DFT results

HSE06 predicts that a (100)-oriented slab of PdAuSn6Sb2 (ca. 12 Å thick, in the ordered crystal's own setting) has a D(E) averaged from about 0.2 eV below to about 0.2 eV above EF of 0.344 states/eV per atom.
BEEF-vdW predicts that a neutral nickel vacancy defect (Vac(Ni)) in NiAl12 in Im-3, cubic (Ni-rich case, periodic cell with 52 atoms) has a formation energy of 1.98 eV.
HISS gives a (101)-oriented surface of SrNi2Ge2 in I4/mmm, tetragonal (film thickness 7.6 Å) (remark: doubtful: it includes the strain energy of another functional's geometry) an E_surf of 0.96 J/m².
HSE06 gives MnGaAlO4 in Cmcm, orthorhombic (remark: not the ground state) a computed widest band gap in the vicinity of the Fermi level of 2.571 eV, a computed energy gap between occupied and unoccupied states of 2.571 eV and a largest on-site spin moment of 4.456 μB.
DD-r2SCANH predicts that BaCeN2 in P63/mmc, hexagonal has a computed widest band gap in the vicinity of the Fermi level of 1.522 eV and a computed energy gap between occupied and unoccupied states of 1.522 eV.
r2SCAN predicts that a (11-20)-oriented surface of ordered GeSe0.5Te0.5 in R3m, rhombohedral (film thickness 4.1 Å) has an electron affinity of 4.03 eV.
rVV10 predicts that a lithium atom occupying a molybdenum lattice site (Li(Mo)) in 2H-MoTe2 (site fraction 1/8) (remark: doubtful: the moment doesn't fit the electron count, so bands are partly filled on this k-mesh) has a total magnetic moment per cell of 2.875 μB and a largest on-site spin moment of 0.619 μB.
HSE06 gives Cd substituting for Hg (site 1 of 2) in Hg3ZnTe4 in I-42m (1 in 12) a computed widest band gap in the vicinity of the Fermi level of 0.497 eV and a computed energy gap between occupied and unoccupied states of 0.497 eV.
PBEsol predicts that a (010)-oriented surface of CdGePAs in Cc, monoclinic (film thickness 4.1 Å) has an electron affinity of 4.39 eV.
MEAM (force field) predicts that MoPd3 in I4/mmm, tetragonal (remark: without LO-TO splitting) has a highest-frequency Γ mode without LO–TO splitting of 252 cm-1.
r2SCAN predicts that IrB2 in Pmmn, orthorhombic has a D(E) averaged from about 0.2 eV below to about 0.2 eV above EF of 0.260 states/eV per atom.
HSE06+D3(BJ) predicts that a nanosheet of Ta2NiS4 in P-3m1, trigonal (1L) (remark: doubtful) has an electron work function of 5.89 eV.
r2SCAN predicts that Co5Ni2Ga in Amm2, orthorhombic has a lattice parameter a of 4.059 Å, a unit-cell edge length b of 4.920 Å and a c lattice constant of 8.798 Å.
DD-r2SCANH gives BaO in F-43m a computed energy gap of 4.54 eV. As measured, BaO (Fm-3m) has a band gap of 3.8 eV.
rev-vdW-DF2 predicts that a copper atom occupying an iridium lattice site (Cu(Ir)) in Hf2MnIr in Fm-3m, cubic (site fraction 1/8) (remark: doubtful: it includes the strain energy of another functional's geometry) has a substitution energy E_sub of 2.05 eV.
r2SCAN gives V3Te2 in I4/mmm, tetragonal a D(E) averaged from about 0.4 eV below to about 0.4 eV above EF of 0.669 states/eV per atom.
r2SCAN+rVV10 predicts that a manganese atom occupying a tantalum lattice site (Mn(Ta)) in wolframite-type ScTaO4 (site fraction 1/8) has a total magnetic moment per cell of 2 μB and a largest on-site spin moment of 2.030 μB.
r2SCAN gives a neutral lanthanum self-interstitial (La(i)) in La2ZrPd9 in P4/mmm, tetragonal (supercell size: 24 atoms) a maximum host-atom displacement Δr_max of 0.624 Å.
r2SCAN+D3(BJ)-ATM predicts that a neutral Al vacancy (site 2 of 2) in InAl3N4 in Amm2 (32-atom cell, from the pure elements) has a formation energy of 8.97 eV.
PBEsol predicts that AgAuAl2 in P-1 has an atomic volume of 16.7 A^3/atom.
HSE06+D3(BJ) gives a nanosheet of ThOHCl in R-3m, rhombohedral (1L) a me* of 4.34 m₀.
optB88-vdW gives the (11-20) surface of BaPtZn in P63/mmc (6.6 Å film) a D(E) averaged from about 0.2 eV below to about 0.2 eV above EF of 0.440 states/eV per atom.
OFR2 predicts that a neutral gold self-interstitial (Au(i)) in AuCu5Sn3Bi3 in P3m1, trigonal (supercell size: 36 atoms) has a D(E) averaged from about 0.4 eV below to about 0.4 eV above EF of 0.383 states/eV per atom.
BEEF-vdW gives a neutral indium vacancy defect (Vac(In)) (site 4 of 4) in CaCu4In8 in C2/m, monoclinic (supercell size: 26 atoms) a D(E) averaged from about 0.4 eV below to about 0.4 eV above EF of 0.348 states/eV per atom.
HSE06 predicts that Ba2Au4SiGeS4Se4 in P2 has a formation enthalpy of -0.86 eV per atom.
MGGAC predicts that the (001) surface of Au3Sn2Ge2 in C2/m (12.5 Å film) has a D(E) averaged from about 0.2 eV below to about 0.2 eV above EF of 0.412 states/eV per atom.
HSEsol predicts that a neutral oxygen vacancy defect (Vac(O)) (next to 2 Ru) in Ba3Ru2BiO9 in P-3m1, trigonal (supercell size: 30 atoms) has a D(E) averaged from about 0.4 eV below to about 0.4 eV above EF of 0.355 states/eV per atom.
r2SCAN predicts that Ag2HgSI2 in Cmc21, orthorhombic has a formation enthalpy of -0.39 eV per atom.
r2SCAN predicts that LiCu2AgCl4 in I-4 has a formation enthalpy of -0.93 eV per atom.
HSE06 predicts that a (100)-oriented surface of GdCuOSe in P4/nmm, tetragonal (film thickness 5.8 Å) has an ionisation energy of 3.86 eV.
r2SCAN gives Si substituting for In (14-fold site) in Ca4MgIn3 in R-3m (1 in 12) a D(E) averaged from about 0.4 eV below to about 0.4 eV above EF of 0.436 states/eV per atom.
BEEF-vdW predicts that ordered Ba0.25Sr0.75Ir in Pm, monoclinic has an atomic volume of 29.4 A^3/atom.